Calculated properties

crystal, space group, system, measured, method, remark, result
Nb3In, Pm-3n, -, -, optB88-vdW, -, density of states within about 0.2 eV of the Fermi level 1.593 states/eV per atom
Mo2RhCo, Pmmm, +1.2% axial strain in the [001] direction, -, GGA-PBEsol, -, lowest optical phonon at the zone centre (negative if imaginary) 129.0 cm⁻¹
FrRbAg2Te2, P-3m1, -, -, HSE, without LO-TO splitting, highest zone-center phonon 127 cm-1
Sc3GaN4, Pmmm, -, -, LDA, -, formation energy -1.82 eV/atom
HfGaZn, Imma, -, -, GGA-PBEsol, -, longitudinal speed of sound in a polycrystal 4.726 km/s; transverse speed of sound in a polycrystal 2.798 km/s; elastic Debye temperature 366.3 K
AsH, Ama2, -, -, HSE06+D3(BJ), -, computed smallest direct gap 0.846 eV
BaAu2Sn, R-3m, -, -, rev-vdW-DF2, -, volume 28.6 Å³/atom
GaBP2, P3m1, -1% uniaxial strain along [1-100], -, r²SCAN, -, lowest optical phonon at the zone centre (negative if imaginary) 128.5 cm⁻¹
GaAlInB2N5, Cm, "(001) plane strained biaxially by -2.4%, remaining dimensions unchanged", -, DD-r²SCANH, -, computed band gap 3.86 eV
CoMo, Pm-3m, -, -, HLE17, not the ground state, magnetic moment 1.37 μB/atom
Sr2CaPbTe4, P2/m, "+1.5% [001] uniaxial strain, lateral dimensions fixed", -, MACE-MPA-0 (machine-learned potential), -, lowest optical phonon at the zone centre (negative if imaginary) 43.18 cm⁻¹
Cs2KSbF6, Fm-3m, -, -, HSE, -, computed smallest direct gap 5.478 eV
ZnCdSSe, Cm, 1 GPa, -, r²SCAN, -, lowest optical phonon at the zone centre (negative if imaginary) 39.45 cm⁻¹; mean electronic relative permittivity 5.875; long-wavelength refractive index (mean over directions) 2.424
RbHgBiCl6, P312, -, -, MS-PBEl, -, electron effective mass 1.50 m_e
In2GaB6, R-3m, -, -, WC, -, volume 10.9 Å³/atom
NbWMo4, Cmm2, -, -, r²SCAN+D3(BJ)-ATM+SOC, -, density of states within about 0.2 eV of the Fermi level 0.469 states/eV per atom
Ca2RhPt3, R-3m, under +6.75% shear between [1-100] and [0001], -, PET-OMat-S (machine-learned potential), without LO-TO splitting, highest zone-center phonon 240 cm-1
CaTl2SiSe4, I-42m, -, -, HSE, -, computed band gap 1.53 eV
Sc2Se3, R-3c, in the Sc2S3 lattice, unstrained Sc2Se3 (Fddd): band gap = 2.13 eV, SCAN+rVV10, -, computed smallest direct gap 1.208 eV
Ca2ZnAuN, P4/mmm, -, -, OFR2, -, density of states within about 0.2 eV of the Fermi level 0.515 states/eV per atom
Bi4P2S3, P-3m1, -, -, r²SCAN+D3(BJ), doubtful, hole mass (harmonic mean over directions) 0.283 m_e
Sr4As2O, I4mm, -, -, GGA-PBEsol, -, density 4.589 g/cm³; mean distance to the nearest neighbour 2.714 Å; lattice constant a 4.804 Å; lattice constant c 16.19 Å; mean distance from the As site to its 9 nearest neighbours 3.325 Å
V2Cu5Pd, C222, -, -, MACE-MPA-0 (machine-learned potential), not the ground state, volume 13.1 Å³/atom
Mg3CdTeS3, R3m, -, -, r²SCAN, -, volume 25.7 Å³/atom